[DFT-LDA] NaCl-type InP (remark: doubtful): electronic density of states near the Fermi level (within about 0.4 eV) = 0.424 states/eV per atom
[r²SCAN] InGa₃P₂Sb₂ in C2: formation energy per atom = -0.31 eV per atom
[GGA-PBEsol] Sr₂RuRhGe₂ in P4̄m2, neutral Ru-site vacancy, 24-atom supercell: electronic density of states near the Fermi level (within about 0.4 eV) = 0.587 states/eV per atom
[GGA-PBEsol] Cu₈In₃Sn in Cm, neutral In-site vacancy (next to 12 Cu and 4 In), 36-atom supercell: electronic density of states near the Fermi level (within about 0.4 eV) = 0.304 states/eV per atom
[HSE] Ba₅SrTi₄O₁₄ in Amm2: mean interatomic distance between barium and its 9 nearest neighbouring atoms = 2.791 Å
[r²SCAN] HfAg₈ in I4/mmm: electronic density of states near the Fermi level (within about 0.4 eV) = 0.506 states/eV per atom
[GGA-PBEsol] Mg₂Pd₃Sn (101̄0) surface in P3̄m1, 15.6 Å thin film: surface energy σ = 1.26 J/m^2
[HSE] TiAu₂Sn in P4/mmm, neutral Ti-site vacancy, 32-atom cell, μi = μi(pure element) (remark: doubtful: it includes the strain energy of another functional's geometry): formation enthalpy = 1.06 eV
[HSE] V₇Mo in R3̄m, Ti replacing Mo, 1/4 substitution (remark: doubtful: it relaxed to a cell whose proportions differ from the given one's by over 8%): energy of substitution = 0.80 eV
[r²SCAN] B₃P₂As in Pmm2, neutral B-site vacancy (site 3 of 4), 24-atom cell, μi = μi(pure element): formation enthalpy = 3.21 eV
[GGA-PBEsol] InSn₃Se₄ in P4/mmm, neutral Se-site vacancy (next to 4 In and 2 Sn), 32-atom cell, μi = μi(pure element): formation enthalpy = 1.61 eV
[r²SCAN+D3(BJ)] wurtzite ZnS in P63mc, C substituting for Zn, 1 in 24: energy of substitution = 6.73 eV
[HSE] Rb₂TeAt₆ (101) surface in I4/m, 13.5 Å thin film: ionization potential = 5.96 eV
[HSE] Hf4ZrCo5 in P4/mmm, (110) surface, 8.8 Å film (remark: doubtful): work function φ = 4.08 eV
[HISS] Sc₆In₂N (111) surface in Fm3̄m, 5.1 Å thin film (remark: doubtful: it includes the strain energy of another functional's geometry): surface energy σ = 1.26 J/m^2
[r²SCAN] Li4S3OH4 in Pm: formation energy per atom = -1.06 eV per atom
[MACE-MPA-0+D3(BJ) (machine-learned potential)] CdTiTeO6 in P312, (11-20) surface, 5.2 Å film: surface energy σ = 1.17 J/m^2
[r²SCAN+D3(BJ)] Mo₂S₂SeTe in C2/m, sheet, 3 layers thick: mh* (harmonic average over directions) = 1.002 m₀
[MACE-MPA-0 (machine-learned potential)] Ba₂Sr₂Se₃Te in Pmmm: compression modulus = 39 GPa
[r²SCAN] SnSTe in I41md: electronic density of states near the Fermi level (within about 0.4 eV) = 0.300 states/eV per atom
[DFT-LDA] NbW, (111) film, thickness ≈ 7 Å, Ta substituted for the outermost Nb: work function φ = 3.94 eV
[HSE] LaNiRhSn₂ in P4/nmm, neutral Ni-site vacancy, 30-atom supercell: electronic density of states near the Fermi level (within about 0.4 eV) = 0.410 states/eV per atom
[r²SCAN] In₃GaP₂Sb₂ in P3m1: formation energy per atom = -0.25 eV per atom
[WC] GaAl₂N₃ in Cc (remark: doubtful: it includes the strain energy of another functional's geometry): formation energy per atom = -1.13 eV per atom